First-principles data

KNa2GdI6 (space group R3, no. 146)
functional: hybrid DFT (HSE06)
calculated direct gap E_g^dir: 4.21 eV
calculated electronic band gap E_g with SOC included: 3.75 eV

ordered Mg0.25Cd0.75S (space group P-43m, no. 215)
functional: DFT (r2SCAN)
volume: 24.7 Å³ per atom

LuAgSb2 (space group P4/nmm, no. 129)
functional: DFT (r2SCAN)
bulk modulus B: 71 GPa

Zr3Si2 (space group P4/mbm), (201) surface
functional: DFT (r2SCAN)
specific surface energy: 1.96 J/m²

Mg3Zr2O7 (space group I4/mmm, no. 139)
functional: evGW0
calculated bandgap: 2.81 eV

InSnTe (space group R-3m)
functional: the study of doping limits (r2SCAN+rVV10, against HSE06's band edges)
p-type pinning energy relative to the VBM: -0.56 eV

Ho2HfPt9 (space group P4/mmm, no. 123), neutral Vac_Hf defect, Hf-rich
functional: DFT (r2SCAN)
formation energy E_f: 5.86 eV

Li2Tl2GeTe4 (space group Ibam, no. 72)
functional: r2SCAN+rVV10
net magnetic moment μ: 0.00 μB/atom

ScInTe3 (space group Cmc21, no. 36)
functional: hybrid DFT (HSE06)
calculated direct gap E_g^dir: 1.39 eV
calculated electronic band gap E_g with SOC included: 0.96 eV

NiAs-type aluminum monophosphide (space group P63/mmc, no. 194), temperature: 300
functional: PET-OMAD, anharmonic (SCPH), on a structure that the potential relaxed and DFT didn't
lowest static phonon frequency in the supercell at room temperature (SCPH, machine-learned potential): 45 1/cm
static frequency of the softest cell-doubling mode at room temperature (SCPH, machine-learned potential): 97 1/cm
lattice anharmonicity σ for thermal plus zero-point displacements at room temperature by SCPH with a machine-learning force field: 0.28
vibrational free energy at room temperature from SCPH with a machine-learned potential: 12.2 meV/atom
dynamical stabilization temperature (SCPH, machine-learned potential): 0.0 K
anharmonicity measure σ^A at room temperature without zero-point motion (SCPH, machine-learned potential): 0.27

Zn2TaN3 (space group Cmc21)
functional: derived from a search for surface states (r2SCAN)
semilocal E_g(surface)/E_g(bulk): 94 %

germanium, (211) slab
functional: DFT (LDA)
specific surface energy: 1.23 J/m²
expt.: Ge (Fd-3m): surface energy 1.06 J/m² ({111} implied)

Be15Sn16BP32 (space group P-4), (111) surface
functional: DFT (r2SCAN)
specific surface energy: 0.90 J/m²

Sc7IrMo12O48 (space group P1, no. 1)
functional: hybrid DFT (HSE06)
calculated bandgap: 3.20 eV

Zr13Zn2 (space group P-1, no. 2), (011) slab
functional: DFT (r2SCAN)
specific surface energy: 1.77 J/m²

brookite TiO2 (space group Pbca)
functional: HSE06 (on a learned potential's structures, which DFT didn't relax again where its forces were small, with any size correction from that potential's own relaxations, and in HSE06's lattice)
HSE06-calculated migration energy E_m of Cu_i along the easiest route: 0.687 eV

CuZn2AlTe4 (space group I-42m, no. 121), vanadium substituting for Al
functional: the study of a defect (r2SCAN, against HSE06's band edges)
ΔH_f of the defect at E_F = E_VBM + E_g/2 in its most favorable growth limit: 0.73 eV

LiTmSiO4 (space group Pnma, no. 62)
functional: DFT (r2SCAN)
hole hopping activation energy E_a: 0.35 eV

Cu2CdGeTe4 (space group I-42m, no. 121), Ga_i defect
functional: the study of a defect (r2SCAN+rVV10, against HSE06's band edges)
ΔH_f of the defect at E_F = E_VBM + E_g/2 in its most favorable growth limit: 2.00 eV
interstitial E_f at E_F = E_g/2 (elemental chemical potential): 1.13 eV

ordered NbW0.5Mo0.5 (space group Immm, no. 71)
functional: DFT (r2SCAN)
shear modulus of elasticity: 76 GPa
E-modulus: 206 GPa

Cr5Ga (space group P-3m1, no. 164)
functional: DFT (r2SCAN)
shear modulus of elasticity: 112 GPa
E-modulus: 250 GPa

Ca4ZnO5 (space group R-3m, no. 166), (10-17) slab
functional: r2SCAN+rVV10
specific surface energy: 1.03 J/m²

LaNi4B (space group P6/mmm), (10-12) surface, no spin
functional: r2SCAN+rVV10
work function φ: 3.78 eV

Pd5InAl2 (space group I4/mmm, no. 139), (114) slab
functional: DFT (r2SCAN)
work function φ: 4.74 eV